Simulation summary

Compound & Symmetry & Case & Method & Remark & Result \\
\hline
IrCuZnGa & I-4m2 & (100) surface, 5.7 Å film & TM & doubtful & density of states within about 0.2 eV of the Fermi level 0.431 states/eV per atom \\
CsPdTe & C2/m & neutral Pd vacancy, 36-atom cell & v2-sregTM & - & density of states within about 0.4 eV of the Fermi level 0.431 states/eV per atom \\
Li₂Mo₂O₁₀U & P1̄, triclinic & substitutional F on the O site (F_O) (site 4 of 5), with 10% fluorine & vdW-DF2 & - & net spin moment of the cell 1 μB; largest spin moment on one atom 0.458 μB \\
N₇Nb₄TaV₂ & P6̄m2, hexagonal & substitutional C on the N site (C_N) (site 2 of 4), with 14.3% carbon & hybrid DFT (HSE06) & - & theoretical gap between filled and empty levels 0.000 eV \\
TaWCr2 & Fm-3m & Fe substituting for Cr, 1 in 16 & hybrid DFT (HSE06) & doubtful: it includes the strain energy of another functional's geometry & substitution energy -0.17 eV \\
ordered ZnSe₀.₆Te₀.₄ & R3m, rhombohedral & neutral Zn monovacancy (V_Zn) (site 5 of 5), pure-element reservoirs, 40-atom supercell & DFT-PBEsol & doubtful & defect formation energy 2.42 eV \\
AsCuO₄ (110) & I4₁md, tetragonal & t_film = 4.5 Å & PBEsol+U & - & ionization energy 8.26 eV \\
UCoP2 & P4/nmm & - & PBEsol+SOC & doubtful & net moment 0.21 μB/atom \\